Calculated properties

With r2SCAN, for the best-conducting or the mean polarisation, we obtain for HgSbP [P3m1] (remark: above a zero of ε1 at 1.63 eV that is too damped to count) a ħω_p of the lowest plasmon (most conductive polarisation or polarisation average) of 16.04 eV.